First-principles data

| formula | symmetry | experimental value | functional | remark | bulk modulus [GPa] |
|---|---|---|---|---|---|
| silver fluorosilicate (Ag$_2$SiF$_6$) | Fm$\bar{3}$m, no. 225 | - | SevenNet-0 (machine-learned potential) | - | 24 |
| SrAl$_2$PbO$_6$ | P4/mmm, no. 123 | - | SevenNet-l3i5 (machine-learned potential) | - | 161 |
| Eu3CoO4 | Pm-3m | - | MACE-MPA-0 (machine-learned potential) | - | 98 |
| ZrSnS$_4$ | I$\bar{4}$, no. 82 | - | MACE-MPA-0 (machine-learned potential) | doubtful: it relaxed to a cell whose proportions differ from the given one's by over 8% | 5 |
| thorium dodecaboride (ThB$_{12}$) | Fm$\bar{3}$m, no. 225 | - | GGA-PBEsol | - | 238 |
| TiPdSi$_2$ | Pmc2$_1$, no. 26 | - | PET-MAD-S 1.6 (machine-learned potential) | - | 140 |
| SrCaZr$_2$O$_6$ | Cmmm, no. 65 | - | r2SCAN+rVV10 | - | 162 |
| Ti$_8$CN$_7$ | Cmmm, no. 65 | - | PET-OMat-S (machine-learned potential) | - | 274 |
| CrCoAs$_2$ | Pmc2$_1$, no. 26 | - | MACE-MPA-0 (machine-learned potential) | - | 113 |
| Hf | Fm-3m | Hf (P63/mmc): bulk modulus 108.5 GPa (Voigt-Reuss-Hill average from elastic constants) | GGA-PBEsol | - | 110 |
| Hg$_2$SSe | P3m1, no. 156 | - | PBE+D3(BJ) | - | 51 |
| Al$_2$NP | R3m, no. 160 | - | PET-OMat-S+D3(BJ) (machine-learned potential) | - | 117 |
| CsPt$_2$S$_3$ | R$\bar{3}$m, no. 166 | - | MACE-MPA-0 (machine-learned potential) | - | 34 |
| CdZn$_5$S$_5$Se | P3m1, no. 156 | - | Stillinger-Weber (force field) | - | 81 |
| Ta$_4$CN | P312, no. 149 | - | PET-MAD-S 1.6 (machine-learned potential) | - | 254 |
| LuScIn$_2$N$_4$ | Cm, no. 8 | - | PET-OMAD-S (machine-learned potential) | - | 187 |